Calculated properties

According to r2SCAN+rVV10, a vertical heterostructure of one SnS$_2$ monolayer on one polar α-In$_2$Se$_3$-type Al$_2$Se$_3$ monolayer (1×1 SnS$_2$ on the octahedral side of a 1×1 polar layer, the latter strained to match with its dipole pointing away from the interface) (remark: not checked against measurements) has a VBM vs. upper vacuum level (at 0.17 of Γ→M) of -6.679 eV, a VBM weight on layer 1 from the bottom of 100 %, a VBM weight on layer 2 from the bottom of 0.00 %, a conduction band edge at M with respect to the vacuum level above the slab of -5.178 eV, a CBM weight on layer 1 from the bottom of 5 % and a CBM weight on layer 2 from the bottom of 95 %.

At the rev-vdW-DF2 with spin-orbit coupling level, an untwisted (0°) GaS bilayer with AbbA BccB interlayer registry (biaxial strain of -4%, stacking sequence read from the bottom up, capital letters denote anions) (remark: not checked against measurements) shows an E$_{VBM}$ − E$_{vac}$ (top-side vacuum, k at 0.25 of Γ→K) of -6.408 eV, a VBM weight on layer 1 from the bottom of 49 %, a VBM weight on layer 2 from the bottom of 51 %, an E$_{CBM}$(K) − E$_{vac}$ (top side) of -4.020 eV, a CBM weight on layer 1 from the bottom of 98 % and a CBM weight on layer 2 from the bottom of 2 %.

At the rev-vdW-DF2 with spin-orbit coupling level, a bilayer of boron phosphide on MoSSe (Se-Mo-S from the bottom) in AbA Cb stacking (bottom-up stacking notation, uppercase anions, strained into a commensurate 1×1 cell) (remark: not checked against measurements) shows a valence-band maximum (VBM) at K vs. vacuum above the slab of -5.378 eV, a VBM weight on layer 1 from the bottom of 18 %, a VBM weight on layer 2 from the bottom of 82 %, an E$_{CBM}$(K) − E$_{vac}$ (top side) of -4.422 eV, a CBM weight on layer 1 from the bottom of 8 % and a CBM weight on layer 2 from the bottom of 92 %.

At the rev-vdW-DF2 with spin-orbit coupling level, a bilayer of ZrSSe (Se-Zr-S from the bottom) on HfSe$_2$ in AbC BaC stacking (bottom-up stacking notation, uppercase anions, strained into a commensurate 1×1 cell) (remark: not checked against measurements) shows a valence band maximum at the Γ point with respect to the top-surface vacuum level of -5.528 eV, a VBM weight on layer 1 from the bottom of 98 %, a VBM weight on layer 2 from the bottom of 2 %, a conduction band edge at M with respect to the vacuum level above the slab of -5.333 eV, a CBM weight on layer 1 from the bottom of 1 % and a CBM weight on layer 2 from the bottom of 99 %.

At the optB86b-vdW level, a vertical heterostructure of one PtSe$_2$ monolayer on one polar α-In$_2$Se$_3$-type In$_2$Te$_3$ monolayer (2×2/√3×√3 stacking, 30° rotation, mismatch taken up by the polar layer, its dipole and fourfold-coordinated side facing PtSe$_2$) (remark: not checked against measurements) shows a valence band edge referenced to the upper vacuum level of -4.855 eV and a CB edge position vs. top vacuum level of -4.512 eV.

According to r2SCAN+rVV10, a bilayer of GaSe-type GaInS2 (S-In-Ga-S from the bottom) on SnSe2 in AbC AbbA stacking (bottom-up stacking notation, uppercase anions, strained into a commensurate 1×1 cell) (remark: not checked against measurements) has a VBM vs. upper vacuum level (at 0.24 of Γ→M) of -5.866 eV, a VBM weight on layer 1 from the bottom of 100 %, a VBM weight on layer 2 from the bottom of 0.00 %, a conduction band edge at M with respect to the vacuum level above the slab of -4.828 eV, a CBM weight on layer 1 from the bottom of 97 % and a CBM weight on layer 2 from the bottom of 3 %.

According to r2SCAN+rVV10, a bilayer of H-WSeTe (Te-W-Se from the bottom) on H-WSeTe (Se-W-Te from the bottom) in AbA BaB stacking (stacking order: bottom → top, anions: uppercase) (remark: not checked against measurements) has a valence-band maximum (VBM) at K vs. vacuum above the slab of -5.458 eV, a VBM weight on layer 1 from the bottom of 50 %, a VBM weight on layer 2 from the bottom of 50 %, a CB edge position (0.58 of the way from the zone centre to K) vs. top vacuum level of -4.129 eV, a CBM weight on layer 1 from the bottom of 50 % and a CBM weight on layer 2 from the bottom of 50 %.

According to rev-vdW-DF2, a bilayer of HfSSe (Se-Hf-S from the bottom) on ZrS$_2$ in AbC BaC stacking (bottom-up stacking notation, uppercase anions, strained into a commensurate 1×1 cell) (remark: not checked against measurements) has a valence band edge referenced to the upper vacuum level of -5.901 eV and a CB edge position vs. top vacuum level of -5.512 eV.

According to rev-vdW-DF2 with spin-orbit coupling, AbC/BcA-stacked SnSSe over ZrSe$_2$ (S, Sn and Se planes from the bottom up) (bottom-up stacking notation, uppercase anions, strained into a commensurate 1×1 cell) (remark: not checked against measurements; rough, as the gap is nearly or fully closed) has a valence band maximum at the Γ point with respect to the top-surface vacuum level of -5.424 eV, a VBM weight on layer 1 from the bottom of 100 %, a VBM weight on layer 2 from the bottom of 0.00 %, a conduction band edge at M with respect to the vacuum level above the slab of -5.401 eV, a CBM weight on layer 1 from the bottom of 28 % and a CBM weight on layer 2 from the bottom of 72 %.

At the PBEsol with spin-orbit coupling level, an α-In$_2$Se$_3$-type single layer of AlInSSe$_2$ whose five atomic planes run Se, Al, S, In, Se from the bottom up (reversed form (fourfold metal above) on the polar form's lattice, polar form being the one with its fourfold metal below) (remark: not checked against measurements) shows a valence band maximum at the Γ point with respect to the top-surface vacuum level of -5.112 eV and a conduction band edge at Γ with respect to the vacuum level above the slab of -3.727 eV.

At the rev-vdW-DF2 with spin-orbit coupling level, a bilayer of SnSSe (S-Sn-Se from the bottom) on HfSe$_2$ in AbC BaC stacking (bottom-up stacking notation, uppercase anions, strained into a commensurate 1×1 cell) (remark: not checked against measurements; rough, as the gap is nearly or fully closed) shows a valence band maximum at the Γ point with respect to the top-surface vacuum level of -5.351 eV, a VBM weight on layer 1 from the bottom of 100 %, a VBM weight on layer 2 from the bottom of 0.00 %, a conduction band edge at M with respect to the vacuum level above the slab of -5.309 eV, a CBM weight on layer 1 from the bottom of 18 % and a CBM weight on layer 2 from the bottom of 82 %.

At the rev-vdW-DF2 level, the AbC AbC stacking configuration of the parallel MgBr$_2$-on-HfSe$_2$ bilayer (bottom-up stacking notation, uppercase anions, strained into a commensurate 1×1 cell) (remark: not checked against measurements) shows a valence band edge referenced to the upper vacuum level of -5.634 eV and a CB edge position vs. top vacuum level of -5.021 eV.

At the HSE06 on r2SCAN+rVV10 geometries level, a ZnCl$_2$/HfS$_2$ bilayer with CdI$_2$-type ZnCl$_2$ over HfS$_2$, antiparallel, in AbC AcB stacking (bottom-up stacking notation, uppercase anions, strained into a commensurate 1×1 cell) (remark: not checked against measurements) shows a valence band maximum at the Γ point with respect to the top-surface vacuum level of -6.875 eV, a VBM weight on layer 1 from the bottom of 100 %, a VBM weight on layer 2 from the bottom of 0.00 %, a conduction band edge at M with respect to the vacuum level above the slab of -4.930 eV, a CBM weight on layer 1 from the bottom of 100 % and a CBM weight on layer 2 from the bottom of 0.00 %.

At the HSE06 on r2SCAN+rVV10 geometries level, a pair of In$_2$S$_3$ monolayers isostructural with α-In$_2$Se$_3$ and stacked as AbBcA (lower, fourfold side down) and BaCcB (upper, fourfold side up) (P = 2 GPa along the layer normal, ABC notation starting at the bottom, uppercase for anion sites) (remark: not checked against measurements; a layer's own planes slip at some shifts, so it may keep its form only by symmetry) shows an E$_{VBM}$ − E$_{vac}$ (top-side vacuum, k at 0.39 of Γ→K) of -5.770 eV, a VBM weight on layer 1 from the bottom of 50 %, a VBM weight on layer 2 from the bottom of 50 %, a conduction band edge at Γ with respect to the vacuum level above the slab of -4.034 eV, a CBM weight on layer 1 from the bottom of 54 % and a CBM weight on layer 2 from the bottom of 46 %.

At the r2SCAN+rVV10 level, 1L-SnSe$_2$ on polar 1L-CuBiP$_2$Se$_6$ (√3×√3 on 1×1, 30° twist, polar layer lattice-matched by strain, its polarization P directed away from SnSe$_2$, contact at its Cu-free surface) (remark: not checked against measurements) shows a valence band maximum relative to the vacuum above (at 0.50 of the way from Γ to M in the supercell's folded zone) of -6.100 eV, a VBM weight on layer 1 from the bottom of 96 %, a VBM weight on layer 2 from the bottom of 4 %, a conduction-band minimum relative to the vacuum above (M point, folded supercell BZ) of -5.200 eV, a CBM weight on layer 1 from the bottom of 6 % and a CBM weight on layer 2 from the bottom of 94 %.

According to r2SCAN+rVV10, a bilayer of GaSe-type GaInSe2 (Se-In-Ga-Se from the bottom) on SnSe2 in AbC AbbA stacking (bottom-up stacking notation, uppercase anions, strained into a commensurate 1×1 cell) (remark: not checked against measurements) has an E$_{VBM}$ − E$_{vac}$ (top-side vacuum, k at 0.25 of Γ→K) of -5.911 eV, a VBM weight on layer 1 from the bottom of 23 %, a VBM weight on layer 2 from the bottom of 77 %, a conduction band edge at M with respect to the vacuum level above the slab of -4.963 eV, a CBM weight on layer 1 from the bottom of 97 % and a CBM weight on layer 2 from the bottom of 3 %.